Relaxed structures from a DFT study of TiO2 (P42/mnm); rutile-type structure, in tension along [110]

They can include metastable forms, forms that only their symmetry keeps from distorting, and reference structures, such as a clean host or a free molecule. Many lattices were held, and may come from another functional.

The crystal (TiO2), relaxed in r2SCAN with its tensile strain held at 1% and its other strains free:
{"group": "Cmmm", "cell": {"a": 6.507, "b": 6.566, "c": 2.943}, "sites": [["O", "4h", 0.195, 0, 0.5], ["O", "4i", 0, 0.305, 0], ["Ti", "2a", 0, 0, 0], ["Ti", "2c", 0, 0.5, 0.5]]}

The crystal (TiO2), relaxed in r2SCAN with its tensile strain held at 2.5% and its other strains free:
{"group": "Cmmm", "cell": {"a": 6.517, "b": 6.663, "c": 2.929}, "sites": [["O", "4h", 0.1945, 0, 0.5], ["O", "4i", 0, 0.3056, 0], ["Ti", "2a", 0, 0, 0], ["Ti", "2c", 0, 0.5, 0.5]]}

The crystal (TiO2), relaxed in r2SCAN with its tensile strain held at 5% and its other strains free:
{"group": "Cmmm", "cell": {"a": 6.535, "b": 6.826, "c": 2.91}, "sites": [["O", "4h", 0.1935, 0, 0.5], ["O", "4i", 0, 0.3073, 0], ["Ti", "2a", 0, 0, 0], ["Ti", "2c", 0, 0.5, 0.5]]}

The crystal (TiO2), relaxed in r2SCAN with its tensile strain held at 7.5% and its other strains free:
{"group": "Cmmm", "cell": {"a": 6.552, "b": 6.988, "c": 2.895}, "sites": [["O", "4h", 0.1924, 0, 0.5], ["O", "4i", 0, 0.3099, 0], ["Ti", "2a", 0, 0, 0], ["Ti", "2c", 0, 0.5, 0.5]]}

The crystal (TiO2), relaxed in r2SCAN with its tensile strain held at 10% and its other strains free:
{"group": "Cmmm", "cell": {"a": 6.572, "b": 7.151, "c": 2.883}, "sites": [["O", "4h", 0.1913, 0, 0.5], ["O", "4i", 0, 0.3132, 0], ["Ti", "2a", 0, 0, 0], ["Ti", "2c", 0, 0.5, 0.5]]}

The crystal (TiO2), relaxed in r2SCAN with its tensile strain held at 12.5% and its other strains free:
{"group": "Cmmm", "cell": {"a": 6.592, "b": 7.314, "c": 2.874}, "sites": [["O", "4h", 0.1902, 0, 0.5], ["O", "4i", 0, 0.3173, 0], ["Ti", "2a", 0, 0, 0], ["Ti", "2c", 0, 0.5, 0.5]]}

The crystal (TiO2), relaxed in r2SCAN with its tensile strain held at 15% and its other strains free:
{"group": "Cmmm", "cell": {"a": 6.611, "b": 7.476, "c": 2.867}, "sites": [["O", "4h", 0.1892, 0, 0.5], ["O", "4i", 0, 0.3215, 0], ["Ti", "2a", 0, 0, 0], ["Ti", "2c", 0, 0.5, 0.5]]}

The crystal (TiO2), relaxed in r2SCAN with its tensile strain held at 17.5% and its other strains free:
{"group": "Cmmm", "cell": {"a": 6.628, "b": 7.639, "c": 2.862}, "sites": [["O", "4h", 0.1882, 0, 0.5], ["O", "4i", 0, 0.3258, 0], ["Ti", "2a", 0, 0, 0], ["Ti", "2c", 0, 0.5, 0.5]]}

The crystal (TiO2), relaxed in r2SCAN with its tensile strain held at 20% and its other strains free:
{"group": "Cmmm", "cell": {"a": 6.643, "b": 7.801, "c": 2.858}, "sites": [["O", "4h", 0.1873, 0, 0.5], ["O", "4i", 0, 0.3301, 0], ["Ti", "2a", 0, 0, 0], ["Ti", "2c", 0, 0.5, 0.5]]}

The crystal (TiO2), relaxed in r2SCAN with its tensile strain held at 13.75% and its other strains free:
{"group": "Cmmm", "cell": {"a": 6.6, "b": 7.395, "c": 2.87}, "sites": [["O", "4h", 0.1897, 0, 0.5], ["O", "4i", 0, 0.3191, 0], ["Ti", "2a", 0, 0, 0], ["Ti", "2c", 0, 0.5, 0.5]]}

The crystal (TiO2), relaxed in PBEsol with its tensile strain held at 1% and its other strains free:
{"group": "Cmmm", "cell": {"a": 6.501, "b": 6.559, "c": 2.929}, "sites": [["O", "4h", 0.1952, 0, 0.5], ["O", "4i", 0, 0.3047, 0], ["Ti", "2a", 0, 0, 0], ["Ti", "2c", 0, 0.5, 0.5]]}

The crystal (TiO2), relaxed in PBEsol with its tensile strain held at 2.5% and its other strains free:
{"group": "Cmmm", "cell": {"a": 6.511, "b": 6.656, "c": 2.915}, "sites": [["O", "4h", 0.1947, 0, 0.5], ["O", "4i", 0, 0.3053, 0], ["Ti", "2a", 0, 0, 0], ["Ti", "2c", 0, 0.5, 0.5]]}

The crystal (TiO2), relaxed in PBEsol with its tensile strain held at 5% and its other strains free:
{"group": "Cmmm", "cell": {"a": 6.529, "b": 6.819, "c": 2.896}, "sites": [["O", "4h", 0.1938, 0, 0.5], ["O", "4i", 0, 0.307, 0], ["Ti", "2a", 0, 0, 0], ["Ti", "2c", 0, 0.5, 0.5]]}

The crystal (TiO2), relaxed in PBEsol with its tensile strain held at 7.5% and its other strains free:
{"group": "Cmmm", "cell": {"a": 6.547, "b": 6.981, "c": 2.881}, "sites": [["O", "4h", 0.1928, 0, 0.5], ["O", "4i", 0, 0.3095, 0], ["Ti", "2a", 0, 0, 0], ["Ti", "2c", 0, 0.5, 0.5]]}

The crystal (TiO2), relaxed in PBEsol with its tensile strain held at 10% and its other strains free:
{"group": "Cmmm", "cell": {"a": 6.566, "b": 7.143, "c": 2.869}, "sites": [["O", "4h", 0.1917, 0, 0.5], ["O", "4i", 0, 0.3129, 0], ["Ti", "2a", 0, 0, 0], ["Ti", "2c", 0, 0.5, 0.5]]}

The crystal (TiO2), relaxed in PBEsol with its tensile strain held at 12.5% and its other strains free:
{"group": "Cmmm", "cell": {"a": 6.586, "b": 7.306, "c": 2.861}, "sites": [["O", "4h", 0.1907, 0, 0.5], ["O", "4i", 0, 0.3169, 0], ["Ti", "2a", 0, 0, 0], ["Ti", "2c", 0, 0.5, 0.5]]}

The crystal (TiO2), relaxed in PBEsol with its tensile strain held at 15% and its other strains free:
{"group": "Cmmm", "cell": {"a": 6.604, "b": 7.468, "c": 2.854}, "sites": [["O", "4h", 0.1896, 0, 0.5], ["O", "4i", 0, 0.3212, 0], ["Ti", "2a", 0, 0, 0], ["Ti", "2c", 0, 0.5, 0.5]]}

The crystal (TiO2), relaxed in PBEsol with its tensile strain held at 17.5% and its other strains free:
{"group": "Cmmm", "cell": {"a": 6.621, "b": 7.63, "c": 2.849}, "sites": [["O", "4h", 0.1887, 0, 0.5], ["O", "4i", 0, 0.3255, 0], ["Ti", "2a", 0, 0, 0], ["Ti", "2c", 0, 0.5, 0.5]]}

The crystal (TiO2), relaxed in PBEsol with its tensile strain held at 20% and its other strains free:
{"group": "Cmmm", "cell": {"a": 6.636, "b": 7.793, "c": 2.846}, "sites": [["O", "4h", 0.1879, 0, 0.5], ["O", "4i", 0, 0.3299, 0], ["Ti", "2a", 0, 0, 0], ["Ti", "2c", 0, 0.5, 0.5]]}

The crystal (TiO2), relaxed in PBEsol with its tensile strain held at 13.75% and its other strains free:
{"group": "Cmmm", "cell": {"a": 6.595, "b": 7.387, "c": 2.856}, "sites": [["O", "4h", 0.1902, 0, 0.5], ["O", "4i", 0, 0.3188, 0], ["Ti", "2a", 0, 0, 0], ["Ti", "2c", 0, 0.5, 0.5]]}

The crystal (TiO2), relaxed in RPBE with its tensile strain held at 1% and its other strains free:
{"group": "Cmmm", "cell": {"a": 6.637, "b": 6.695, "c": 2.969}, "sites": [["O", "4h", 0.1936, 0, 0.5], ["O", "4i", 0, 0.3064, 0], ["Ti", "2a", 0, 0, 0], ["Ti", "2c", 0, 0.5, 0.5]]}

The crystal (TiO2), relaxed in RPBE with its tensile strain held at 2.5% and its other strains free:
{"group": "Cmmm", "cell": {"a": 6.651, "b": 6.794, "c": 2.956}, "sites": [["O", "4h", 0.1929, 0, 0.5], ["O", "4i", 0, 0.3075, 0], ["Ti", "2a", 0, 0, 0], ["Ti", "2c", 0, 0.5, 0.5]]}

The crystal (TiO2), relaxed in RPBE with its tensile strain held at 5% and its other strains free:
{"group": "Cmmm", "cell": {"a": 6.673, "b": 6.96, "c": 2.938}, "sites": [["O", "4h", 0.1917, 0, 0.5], ["O", "4i", 0, 0.3097, 0], ["Ti", "2a", 0, 0, 0], ["Ti", "2c", 0, 0.5, 0.5]]}

The crystal (TiO2), relaxed in RPBE with its tensile strain held at 7.5% and its other strains free:
{"group": "Cmmm", "cell": {"a": 6.7, "b": 7.126, "c": 2.923}, "sites": [["O", "4h", 0.1904, 0, 0.5], ["O", "4i", 0, 0.313, 0], ["Ti", "2a", 0, 0, 0], ["Ti", "2c", 0, 0.5, 0.5]]}

The crystal (TiO2), relaxed in RPBE with its tensile strain held at 10% and its other strains free:
{"group": "Cmmm", "cell": {"a": 6.722, "b": 7.292, "c": 2.913}, "sites": [["O", "4h", 0.1892, 0, 0.5], ["O", "4i", 0, 0.3167, 0], ["Ti", "2a", 0, 0, 0], ["Ti", "2c", 0, 0.5, 0.5]]}

The crystal (TiO2), relaxed in RPBE with its tensile strain held at 12.5% and its other strains free:
{"group": "Cmmm", "cell": {"a": 6.746, "b": 7.457, "c": 2.904}, "sites": [["O", "4h", 0.188, 0, 0.5], ["O", "4i", 0, 0.3206, 0], ["Ti", "2a", 0, 0, 0], ["Ti", "2c", 0, 0.5, 0.5]]}

The crystal (TiO2), relaxed in RPBE with its tensile strain held at 17.5% and its other strains free:
{"group": "Cmmm", "cell": {"a": 6.794, "b": 7.789, "c": 2.893}, "sites": [["O", "4h", 0.1858, 0, 0.5], ["O", "4i", 0, 0.3295, 0], ["Ti", "2a", 0, 0, 0], ["Ti", "2c", 0, 0.5, 0.5]]}

The crystal (TiO2), relaxed in RPBE with its tensile strain held at 15% and its other strains free:
{"group": "Cmmm", "cell": {"a": 6.771, "b": 7.623, "c": 2.897}, "sites": [["O", "4h", 0.1868, 0, 0.5], ["O", "4i", 0, 0.3249, 0], ["Ti", "2a", 0, 0, 0], ["Ti", "2c", 0, 0.5, 0.5]]}
